Computed values

PBEsol predicts that the neutral Cd self-interstitial in Cd5ZnS3Se3 (Pm, monoclinic) (24-atom host supercell, chemical potentials taken from the elemental phases) has a ΔE_f of 2.4 eV.